Relaxed structures from a DFT study of interstitial H in amorphous SnO2

They can include metastable forms and reference structures, such as a clean host or a free molecule. Learned potentials proposed many of the starting structures, and made any amorphous part.

A periodic cell (HO104Sn52, charge -1), relaxed in HSE06:
157
Lattice="12.7492 0 0 0 12.7492 0 0 0 12.7492" pbc="T T T"
O 9.601 5.892 0.059
O 1.855 7.795 0.165
O 6.647 0.926 0.447
O 5.892 7.625 0.443
Sn 1.07 1.412 0.473
Sn 10.184 1.93 0.524
Sn 4.102 3.983 0.468
O 5.98 4.688 0.6
Sn 8.77 7.702 0.568
O 0.085 6.043 0.729
O 3.083 2.283 0.791
O 8.467 3.134 0.778
Sn 12.255 10.062 0.848
O 1.583 10.344 0.952
O 11.876 0.843 1.063
O 6.355 11.335 1.196
O 0.482 3.22 1.398
Sn 1.97 6.253 1.539
O 7.849 9.25 1.533
O 3.828 9.37 1.515
Sn 5.836 9.361 1.633
O 9.349 0.566 1.757
Sn 9.118 4.715 1.814
O 3.851 5.569 1.767
O 7.875 6.333 1.858
O 10.121 8.182 1.947
O 10.718 10.916 1.914
O 1.933 0.404 1.972
Sn 5.844 6.077 2.026
Sn 7.346 0.085 2.191
O 10.507 3.135 2.2
Sn 3.801 1.337 2.388
O 5.133 2.793 2.415
H 10.859 6.519 2.572
O 0.105 9.143 2.605
O 10.727 5.566 2.756
Sn 2.191 9.501 2.758
Sn 11.062 12.717 2.82
Sn 12.156 3.957 2.947
Sn 9.271 9.71 2.94
O 5.193 0.083 3.011
O 0.839 5.334 3.108
O 2.257 7.491 3.058
O 5.679 7.763 3.073
O 8.1 4.001 3.369
O 8.398 11.551 3.424
O 5.934 10.185 3.47
O 2.952 11.384 3.559
O 12.607 11.53 3.746
O 7.417 1.284 3.823
O 12.512 1.313 3.823
O 5.601 5.077 3.841
Sn 1.397 0.028 3.915
Sn 6.375 3.116 3.979
O 2.805 1.551 4.1
O 8.214 8.794 4.479
Sn 12.441 9.589 4.544
Sn 4.786 11.46 4.48
O 10.221 0.504 4.585
O 10.472 9.822 4.572
O 11.863 3.682 4.834
Sn 1.42 6.193 4.841
Sn 6.242 8.665 4.837
O 1.743 9.552 4.767
O 2.768 4.733 4.866
O 12.673 7.583 5.066
Sn 9.062 4.647 5.222
Sn 8.355 12.745 5.217
Sn 4.425 5.636 5.385
O 5.09 2.399 5.512
O 4.565 9.674 5.5
Sn 11.477 1.853 5.581
O 3.039 7.162 5.632
O 6.613 11.629 5.552
O 7.135 3.897 5.724
O 1.639 0.188 5.907
Sn 3.345 1.482 6.028
O 9.587 2.616 6.006
O 5.737 7.059 5.976
Sn 9.121 9.473 6.24
O 4.352 12.511 6.186
Sn 2.919 9.012 6.433
O 10.292 7.864 6.574
O 12.478 9.854 6.573
O 9.146 11.407 6.552
O 7.391 1.142 6.705
O 0.466 5.755 6.718
O 7.108 9.084 6.74
O 11.919 0.067 6.94
O 4.673 4.604 7.08
Sn 12.467 7.79 7.085
O 2.478 2.694 7.208
Sn 6.193 2.975 7.215
Sn 6.13 12.474 7.314
O 11.781 2.732 7.418
O 10.187 5.014 7.363
O 2.566 10.653 7.42
Sn 0.918 11.656 7.37
O 1.596 8.1 7.713
O 7.586 6.37 7.892
Sn 9.759 3.004 7.983
Sn 6.134 7.785 7.956
O 5.148 1.337 8.136
Sn 12.195 4.678 8.083
O 4.175 8.243 8.058
Sn 9.608 6.859 8.202
O 7.869 3.55 8.316
Sn 3.17 4.075 8.446
O 11.643 6.767 8.604
O 9.155 8.898 8.57
O 9.567 1.118 8.706
Sn 11.097 12.507 8.737
O 1.664 0.12 8.915
O 7.152 11.801 8.858
O 0.987 3.796 9.033
O 12.504 11.04 9
O 5.501 3.69 9.174
O 3.019 5.732 9.356
Sn 2.718 7.641 9.378
O 10.783 3.818 9.541
Sn 7.154 5.047 9.516
O 6.407 9.147 9.531
Sn 1.128 1.86 9.792
O 9.694 11.48 9.777
O 3.083 2.587 9.865
O 5.965 6.598 9.925
Sn 8.198 10.005 9.896
O 9.048 6.112 9.962
O 12.15 0.784 10.074
Sn 4.884 1.8 10.132
Sn 8.394 0.281 10.151
O 0.988 7.869 10.231
O 6.886 1.54 10.425
Sn 0.808 11.674 10.673
O 2.26 10.347 10.817
O 4.615 0.029 11.001
O 3.851 8.074 11.023
O 8.009 4.128 11.077
Sn 10.065 4.841 11.125
O 12.066 5.601 11.083
Sn 5.878 8.161 11.248
O 7.681 11.439 11.314
O 1.705 0.429 11.62
O 0.762 2.666 11.607
O 8.005 8.504 11.551
O 9.093 1.4 11.673
O 5.165 2.915 11.81
Sn 0.121 7.324 11.845
O 5.153 9.998 12.123
O 12.231 11.3 12.077
Sn 5.923 11.917 12.114
Sn 7.16 2.642 12.162
O 11.01 3.549 12.356
Sn 0.235 4.33 12.419
O 11.56 8.602 12.44
Sn 2.983 9.433 12.368
O 2.287 4.866 12.675

A periodic cell (HO104Sn52, charge -1), relaxed in r2SCAN:
157
Lattice="12.7492 0 0 0 12.7492 0 0 0 12.7492" pbc="T T T"
O 9.679 5.897 0.006
Sn 4.021 4.116 0.246
O 1.774 7.814 0.174
O 5.86 7.59 0.425
O 6.557 0.944 0.505
Sn 1.132 1.394 0.473
Sn 10.169 1.873 0.474
O 5.937 4.7 0.48
Sn 8.842 7.687 0.571
O 0.017 6.005 0.716
Sn 12.27 10.016 0.781
O 3.167 2.423 0.864
O 8.427 3.101 0.852
O 1.607 10.392 0.917
O 11.906 0.761 1.053
O 6.334 11.336 1.233
O 0.501 3.179 1.353
Sn 1.891 6.23 1.536
O 7.832 9.223 1.497
O 3.815 9.296 1.526
O 9.279 0.458 1.61
Sn 5.829 9.351 1.617
O 3.813 5.58 1.697
Sn 9.236 4.685 1.774
O 7.887 6.264 1.78
O 10.694 10.816 1.804
O 2.087 0.479 1.965
Sn 5.848 6.047 1.984
O 10.119 8.189 1.99
O 10.549 2.924 2.159
Sn 7.329 0.1 2.284
Sn 3.998 1.524 2.438
O 5.475 2.818 2.516
O 0.128 9.207 2.589
Sn 10.959 12.588 2.659
Sn 2.208 9.548 2.757
O 10.752 5.375 2.887
Sn 9.232 9.709 2.932
Sn 12.17 3.739 3.011
O 5.306 0.137 3.072
O 0.819 5.206 3.119
O 2.179 7.474 3.063
O 5.687 7.749 3.055
O 8.479 11.575 3.442
O 8.352 4.149 3.52
O 5.999 10.184 3.472
O 3.017 11.398 3.541
O 12.648 11.682 3.646
O 5.676 5.13 3.843
Sn 1.482 0.147 3.872
O 7.598 1.364 3.912
O 0.066 1.728 3.969
O 2.961 1.577 4.132
Sn 6.627 3.246 4.121
O 10.415 0.44 4.443
O 8.245 8.774 4.514
Sn 12.439 9.667 4.512
Sn 4.858 11.475 4.478
O 10.47 9.921 4.564
O 2.777 4.745 4.807
Sn 9.753 5.202 4.788
Sn 1.43 6.235 4.761
Sn 6.258 8.645 4.821
O 1.745 9.596 4.763
O 11.349 3.714 4.851
O 12.662 7.629 5.019
Sn 8.529 0.22 5.376
Sn 4.43 5.62 5.376
O 4.604 9.681 5.508
Sn 11.556 1.76 5.596
O 5.124 2.458 5.562
O 3.057 7.181 5.606
O 6.742 11.708 5.564
O 1.687 0.196 5.888
O 7.167 4.068 5.901
O 5.749 7.058 6.001
Sn 3.406 1.491 6.096
O 9.604 1.937 6.169
O 4.369 12.472 6.181
Sn 9.132 9.559 6.25
Sn 2.93 9.025 6.419
O 10.312 7.904 6.538
O 12.482 9.902 6.544
O 0.44 5.747 6.642
O 9.275 11.5 6.671
H 7.429 5.743 6.839
O 7.105 9.115 6.754
O 11.973 0.067 6.928
O 7.3 1.208 6.863
Sn 12.47 7.81 7.038
O 4.603 4.686 7.134
O 2.402 2.71 7.191
O 10.178 4.965 7.233
Sn 6.194 2.973 7.254
Sn 0.951 11.658 7.341
Sn 6.105 12.447 7.334
O 11.801 2.752 7.38
O 2.602 10.649 7.448
O 7.572 6.258 7.678
O 1.582 8.099 7.69
Sn 9.739 2.937 7.91
Sn 12.178 4.677 8.041
Sn 6.081 7.84 7.957
O 4.997 1.289 8.136
Sn 9.64 6.822 8.13
O 4.134 8.277 8.069
O 7.903 3.502 8.402
Sn 3.076 4.124 8.429
O 11.64 6.741 8.566
O 9.095 8.82 8.556
Sn 11.057 12.429 8.692
O 9.589 1.091 8.79
O 1.717 0.112 8.902
O 7.151 11.774 8.873
O 0.963 3.841 9.042
O 12.517 11.004 8.956
O 5.507 3.664 9.168
O 3.021 5.758 9.428
Sn 2.668 7.675 9.396
O 10.752 3.818 9.473
O 6.366 9.185 9.538
Sn 7.112 4.95 9.567
Sn 1.102 1.86 9.742
O 8.96 6.062 9.849
O 6.046 6.637 9.785
O 9.687 11.419 9.81
O 3.044 2.624 9.867
Sn 8.204 9.969 9.937
O 12.161 0.727 10.033
Sn 4.812 1.731 10.122
Sn 8.357 0.261 10.162
O 0.906 7.874 10.202
O 6.82 1.507 10.466
Sn 0.833 11.662 10.631
O 2.266 10.277 10.747
O 12.033 5.567 11.02
O 3.843 8.016 11.047
O 4.547 12.72 11.022
Sn 10.036 4.822 11.067
O 7.981 4.139 11.161
Sn 5.873 8.159 11.247
O 7.664 11.428 11.352
O 8.008 8.472 11.525
O 1.754 0.386 11.63
O 0.756 2.627 11.581
O 9.043 1.424 11.651
O 5.103 2.924 11.736
Sn 0.064 7.285 11.826
O 12.223 11.24 11.998
O 5.14 9.983 12.146
Sn 7.083 2.652 12.232
Sn 5.904 11.936 12.155
O 10.963 3.523 12.318
Sn 0.172 4.29 12.393
O 11.47 8.554 12.418
Sn 2.972 9.424 12.363
O 2.209 4.937 12.545

A periodic cell (HO104Sn52, charge -1), relaxed in HSE06:
157
Lattice="12.7492 0 0 0 12.7492 0 0 0 12.7492" pbc="T T T"
O 9.628 5.877 0.002
O 1.834 7.774 0.168
Sn 4.034 4.093 0.281
O 5.85 7.604 0.424
O 6.588 0.912 0.486
Sn 1.12 1.41 0.498
Sn 10.164 1.876 0.472
O 5.9 4.741 0.498
Sn 8.763 7.656 0.573
O 0.048 6.011 0.72
O 8.424 3.1 0.816
Sn 12.291 10.036 0.781
O 3.18 2.401 0.88
O 1.616 10.352 0.914
O 11.895 0.786 1.076
O 6.333 11.32 1.222
O 0.481 3.19 1.376
O 7.803 9.203 1.509
O 3.814 9.307 1.531
O 9.283 0.475 1.621
Sn 1.903 6.214 1.552
Sn 5.816 9.348 1.627
O 3.795 5.552 1.743
Sn 9.202 4.674 1.765
O 7.856 6.252 1.787
O 10.71 10.826 1.797
O 10.1 8.213 1.896
O 2.052 0.498 1.992
Sn 5.816 6.049 2.006
O 10.538 2.96 2.124
Sn 7.327 0.082 2.271
Sn 3.98 1.508 2.459
O 5.443 2.805 2.536
O 0.132 9.247 2.602
Sn 10.947 12.588 2.66
Sn 2.205 9.547 2.758
O 10.704 5.381 2.877
Sn 9.238 9.703 2.89
O 5.285 0.113 3.046
Sn 12.13 3.779 3.012
O 0.795 5.218 3.14
O 2.155 7.48 3.055
O 5.678 7.749 3.061
O 8.476 11.553 3.398
O 8.311 4.127 3.489
O 5.961 10.175 3.477
O 2.999 11.401 3.554
O 12.628 11.696 3.671
Sn 1.459 0.151 3.897
O 7.572 1.339 3.899
O 5.649 5.126 3.858
O 0.059 1.724 4.009
O 2.954 1.557 4.147
Sn 6.603 3.235 4.116
O 10.392 0.451 4.43
O 8.226 8.786 4.472
Sn 12.449 9.676 4.523
O 10.477 9.873 4.523
Sn 4.843 11.477 4.48
O 11.297 3.701 4.825
O 2.765 4.775 4.825
Sn 9.696 5.207 4.773
Sn 1.427 6.252 4.766
Sn 6.248 8.648 4.821
O 1.752 9.59 4.759
O 12.673 7.643 5.035
Sn 8.513 0.225 5.365
Sn 4.421 5.629 5.389
O 4.608 9.688 5.524
O 6.713 11.735 5.545
Sn 11.53 1.766 5.59
O 5.125 2.425 5.572
O 3.06 7.199 5.593
O 1.69 0.176 5.902
O 7.147 4.043 5.881
O 5.745 7.063 6.004
Sn 3.409 1.473 6.097
O 9.601 1.916 6.191
Sn 9.131 9.55 6.177
O 4.364 12.463 6.194
Sn 2.931 9.033 6.419
O 0.434 5.755 6.643
O 10.309 7.943 6.571
O 12.494 9.903 6.55
O 9.237 11.473 6.584
O 7.132 9.092 6.734
H 7.45 5.779 6.843
O 7.302 1.208 6.855
O 11.967 0.075 6.969
Sn 12.481 7.818 7.042
O 4.583 4.654 7.119
O 2.414 2.685 7.183
Sn 6.197 2.968 7.248
O 10.194 4.989 7.264
Sn 6.107 12.461 7.321
O 11.782 2.777 7.351
Sn 0.946 11.671 7.368
O 2.575 10.64 7.453
O 7.588 6.283 7.679
O 1.597 8.089 7.684
Sn 9.751 2.954 7.909
Sn 12.176 4.683 8.032
Sn 6.103 7.848 7.957
O 5.017 1.292 8.144
Sn 9.656 6.836 8.146
O 4.152 8.265 8.059
O 7.918 3.528 8.366
Sn 3.059 4.101 8.402
O 11.655 6.76 8.559
O 9.086 8.788 8.611
O 9.608 1.112 8.811
O 7.152 11.777 8.843
Sn 11.099 12.485 8.757
O 1.703 0.121 8.937
O 0.961 3.816 9.015
O 12.529 11.044 8.997
O 5.547 3.663 9.154
O 3.033 5.733 9.387
Sn 2.7 7.64 9.369
O 10.768 3.83 9.471
O 6.377 9.18 9.537
Sn 7.134 4.947 9.56
Sn 1.13 1.868 9.789
O 8.975 6.043 9.846
O 6.078 6.638 9.779
O 9.682 11.43 9.779
O 3.068 2.628 9.852
Sn 8.209 9.96 9.936
Sn 8.356 0.244 10.13
O 12.176 0.785 10.069
Sn 4.837 1.751 10.122
O 0.968 7.842 10.209
O 6.842 1.499 10.427
Sn 0.863 11.674 10.663
O 2.275 10.298 10.793
O 4.583 0 11.03
O 3.859 8.024 11.015
O 7.995 4.111 11.135
Sn 10.046 4.819 11.068
O 12.039 5.576 11.058
Sn 5.873 8.159 11.242
O 7.653 11.416 11.318
O 7.986 8.464 11.539
O 0.794 2.657 11.611
O 1.745 0.42 11.65
O 9.032 1.385 11.659
O 5.147 2.92 11.752
Sn 0.124 7.28 11.83
O 12.256 11.294 12.033
O 5.129 9.98 12.136
Sn 5.908 11.915 12.15
Sn 7.132 2.589 12.183
O 10.973 3.504 12.292
Sn 0.169 4.295 12.418
O 11.583 8.587 12.391
Sn 2.987 9.398 12.364
O 2.227 4.91 12.583

A periodic cell (HO104Sn52, charge -1), relaxed in r2SCAN:
157
Lattice="12.7492 0 0 0 12.7492 0 0 0 12.7492" pbc="T T T"
O 9.762 5.939 0.096
O 1.82 7.781 0.141
Sn 4.075 3.998 0.333
Sn 1.125 1.333 0.433
O 6.632 0.951 0.479
O 5.812 7.627 0.455
Sn 8.835 7.725 0.522
Sn 10.198 2.072 0.568
O 5.982 4.629 0.559
O 3.143 2.263 0.745
O 0.043 5.981 0.719
O 8.558 3.323 0.806
Sn 12.253 10.065 0.76
O 1.601 10.358 0.875
O 11.857 0.912 1.214
O 6.352 11.314 1.227
O 0.635 3.132 1.355
Sn 1.927 6.2 1.495
O 7.82 9.208 1.535
O 3.797 9.3 1.523
Sn 5.81 9.338 1.645
O 3.817 5.525 1.719
O 9.292 0.705 1.759
O 7.843 6.348 1.752
O 10.646 10.841 1.764
Sn 5.83 6.068 1.948
O 10.162 8.203 1.905
O 2.005 0.374 1.952
O 10.768 3.501 2.025
Sn 9.235 4.901 2.009
Sn 7.322 0.084 2.225
Sn 3.896 1.351 2.345
O 5.277 2.744 2.38
O 0.098 9.243 2.565
Sn 2.18 9.509 2.708
Sn 10.861 12.562 2.716
Sn 9.24 9.642 2.938
O 5.253 0.063 3.006
O 2.134 7.438 3.035
Sn 12.442 3.517 3.094
O 0.746 5.197 3.146
O 5.618 7.723 3.064
O 8.293 3.703 3.368
O 8.539 11.584 3.379
O 5.932 10.13 3.516
O 3 11.37 3.556
O 5.695 5.028 3.746
O 9.911 5.691 3.74
O 12.567 11.692 3.693
Sn 1.47 0.062 3.888
O 7.446 1.248 3.89
O 0.081 1.672 4.006
Sn 6.463 3.115 3.963
O 2.894 1.578 4.063
O 10.336 0.529 4.505
O 8.234 8.789 4.517
Sn 12.405 9.649 4.5
O 10.453 9.938 4.547
Sn 4.852 11.476 4.503
O 1.716 9.587 4.705
O 11.38 3.611 4.79
O 2.825 4.75 4.773
Sn 1.432 6.206 4.772
Sn 6.262 8.562 4.849
O 12.676 7.627 5
Sn 9.361 4.296 5.055
Sn 8.412 0.11 5.301
Sn 4.502 5.632 5.312
O 5.169 2.446 5.47
O 6.688 11.708 5.535
O 3.073 7.167 5.576
Sn 11.543 1.742 5.668
O 7.345 3.905 5.693
O 4.619 9.676 5.66
O 1.623 0.249 5.891
O 5.91 6.907 5.856
Sn 3.392 1.56 6.011
O 9.552 2.322 6.069
O 4.344 12.579 6.107
Sn 9.08 9.573 6.281
Sn 2.8 8.984 6.359
O 10.242 7.899 6.496
O 12.458 9.903 6.522
O 0.399 5.709 6.593
O 9.255 11.52 6.608
O 7.072 9.156 6.731
O 7.363 1.146 6.82
O 11.926 0.104 6.949
O 4.801 4.579 7
O 9.853 4.973 6.955
Sn 12.365 7.765 6.994
H 6.823 6.55 7.099
O 2.52 2.777 7.213
Sn 6.274 2.976 7.162
O 2.582 10.66 7.346
Sn 0.938 11.677 7.333
O 11.779 2.809 7.402
Sn 6.097 12.428 7.412
O 1.484 8.084 7.644
O 7.431 6.356 7.888
Sn 5.491 9.798 7.899
Sn 9.697 3.019 7.966
Sn 9.445 6.835 8.043
O 4.051 8.421 8.039
O 5.117 1.367 8.115
Sn 12.297 4.679 8.104
O 7.819 3.535 8.393
O 11.506 6.624 8.443
Sn 3.386 4.093 8.47
O 9.165 8.951 8.516
O 9.636 1.166 8.8
Sn 11.09 12.485 8.757
O 1.74 0.113 8.869
O 12.527 11.027 8.946
O 7.409 11.845 8.925
O 1.016 3.808 9.1
O 5.428 3.713 9.18
O 2.963 5.811 9.158
O 10.718 4.025 9.369
Sn 2.648 7.715 9.35
Sn 7.069 5.089 9.553
Sn 1.196 1.867 9.74
O 6.404 9.266 9.662
O 3.12 2.591 9.893
O 8.989 6.146 9.863
O 9.824 11.485 9.947
Sn 8.287 10.03 9.969
O 12.233 0.753 10.054
Sn 4.927 1.761 10.126
O 0.873 7.789 10.141
Sn 8.451 0.307 10.259
O 6.919 1.574 10.477
O 5.904 6.279 10.519
Sn 0.833 11.678 10.627
O 2.201 10.236 10.718
O 4.668 12.688 10.909
O 12.061 5.58 11.021
O 3.828 8.078 10.978
O 8.061 4.13 11.059
Sn 10.025 4.897 11.101
Sn 5.88 8.088 11.239
O 7.756 11.442 11.44
O 8.049 8.505 11.531
O 1.832 0.344 11.617
O 0.809 2.595 11.588
O 9.098 1.455 11.76
O 5.173 2.891 11.783
Sn 0.094 7.285 11.825
O 11.055 3.473 12.137
O 12.255 11.41 12.079
Sn 5.949 11.906 12.132
O 5.115 9.995 12.155
Sn 7.177 2.731 12.254
O 11.54 8.624 12.339
Sn 2.998 9.427 12.329
Sn 0.208 4.268 12.378
O 2.258 4.874 12.566

A periodic cell (HO104Sn52, charge -1), relaxed in HSE06:
157
Lattice="12.7492 0 0 0 12.7492 0 0 0 12.7492" pbc="T T T"
O 9.717 5.934 0.091
O 1.87 7.747 0.137
Sn 4.09 3.974 0.378
O 6.663 0.923 0.46
Sn 1.122 1.349 0.452
O 5.805 7.644 0.453
Sn 8.773 7.709 0.525
Sn 10.196 2.076 0.572
O 5.953 4.664 0.571
O 0.073 5.984 0.732
O 3.142 2.249 0.765
O 8.551 3.311 0.796
Sn 12.257 10.075 0.77
O 1.595 10.32 0.879
O 11.852 0.93 1.224
O 6.361 11.302 1.214
O 0.617 3.134 1.373
Sn 1.944 6.185 1.507
O 3.789 9.316 1.529
O 7.794 9.191 1.56
Sn 5.795 9.338 1.651
O 9.301 0.703 1.761
O 3.809 5.505 1.761
O 7.821 6.333 1.753
O 10.138 8.231 1.838
O 10.658 10.856 1.781
O 1.976 0.389 1.972
O 10.763 3.52 2.011
Sn 9.209 4.889 2.003
Sn 5.809 6.075 1.961
Sn 7.322 0.073 2.201
Sn 3.877 1.338 2.361
O 5.252 2.732 2.381
O 0.092 9.275 2.581
Sn 2.167 9.501 2.709
Sn 10.869 12.576 2.719
Sn 9.241 9.636 2.922
O 5.22 0.037 2.978
O 2.113 7.438 3.028
Sn 12.423 3.526 3.102
O 5.613 7.724 3.063
O 0.763 5.175 3.175
O 8.282 3.683 3.354
O 8.516 11.57 3.359
O 5.875 10.123 3.517
O 2.964 11.38 3.578
O 9.862 5.68 3.729
O 12.549 11.71 3.721
O 5.686 5.02 3.753
Sn 1.447 0.072 3.907
O 7.42 1.225 3.857
Sn 6.456 3.11 3.942
O 0.059 1.685 4.029
O 2.875 1.582 4.065
O 10.306 0.531 4.503
O 8.208 8.806 4.5
Sn 12.404 9.643 4.515
O 10.452 9.885 4.527
Sn 4.818 11.48 4.503
O 1.713 9.573 4.698
O 11.343 3.607 4.769
O 2.84 4.762 4.818
Sn 1.446 6.205 4.785
Sn 6.24 8.573 4.845
Sn 9.344 4.291 5.048
O 12.689 7.619 5.009
Sn 8.376 0.051 5.244
Sn 4.517 5.628 5.33
O 5.18 2.429 5.449
O 6.644 11.702 5.513
O 3.079 7.179 5.57
Sn 11.502 1.752 5.667
O 7.347 3.886 5.664
O 4.603 9.684 5.667
O 5.907 6.916 5.845
O 1.622 0.264 5.9
Sn 3.397 1.572 5.993
O 9.549 2.358 6.079
O 4.339 12.599 6.108
Sn 9.065 9.543 6.257
Sn 2.786 8.989 6.358
O 10.234 7.901 6.515
O 12.456 9.88 6.527
O 9.215 11.478 6.532
O 0.404 5.7 6.592
O 7.058 9.154 6.717
O 7.377 1.115 6.767
O 9.812 4.987 6.941
O 11.917 0.126 6.97
O 4.861 4.546 6.996
Sn 12.375 7.758 6.99
Sn 6.309 2.946 7.125
H 6.841 6.544 7.116
O 2.586 2.784 7.221
O 2.551 10.666 7.326
O 11.766 2.84 7.376
Sn 0.942 11.715 7.355
Sn 6.103 12.426 7.397
O 1.489 8.078 7.644
O 7.442 6.352 7.896
Sn 5.494 9.805 7.887
Sn 9.703 3.054 7.962
Sn 9.454 6.823 8.043
O 4.042 8.455 8.036
O 5.188 1.385 8.128
Sn 12.331 4.669 8.107
O 7.81 3.533 8.376
O 11.516 6.609 8.417
Sn 3.462 4.071 8.474
O 9.142 8.941 8.52
O 9.654 1.201 8.812
Sn 11.121 12.541 8.795
O 1.732 0.132 8.892
O 7.424 11.854 8.905
O 12.538 11.073 8.962
O 1.013 3.774 9.105
O 2.973 5.797 9.061
O 5.435 3.729 9.223
Sn 2.674 7.683 9.329
O 10.728 4.052 9.358
Sn 7.077 5.085 9.555
O 6.394 9.291 9.661
Sn 1.227 1.871 9.792
O 3.151 2.584 9.893
O 9.001 6.132 9.854
Sn 8.276 10.043 9.94
O 9.826 11.506 9.918
O 12.253 0.783 10.086
Sn 4.959 1.776 10.139
Sn 8.463 0.306 10.24
O 0.927 7.738 10.152
O 6.946 1.574 10.462
O 5.941 6.308 10.499
Sn 0.835 11.689 10.654
O 2.186 10.255 10.763
O 4.705 12.709 10.916
O 8.076 4.118 11.045
O 3.839 8.095 10.95
Sn 10.035 4.903 11.103
O 12.064 5.588 11.064
Sn 5.882 8.101 11.235
O 7.754 11.442 11.406
O 8.027 8.513 11.539
O 1.815 0.375 11.625
O 0.821 2.617 11.62
O 9.103 1.439 11.764
O 5.209 2.868 11.822
Sn 0.142 7.281 11.837
O 11.053 3.475 12.14
O 12.272 11.434 12.109
Sn 5.96 11.888 12.125
Sn 7.218 2.689 12.223
O 5.1 10 12.154
O 11.627 8.642 12.329
Sn 3.002 9.411 12.331
Sn 0.203 4.273 12.408
O 2.275 4.847 12.607
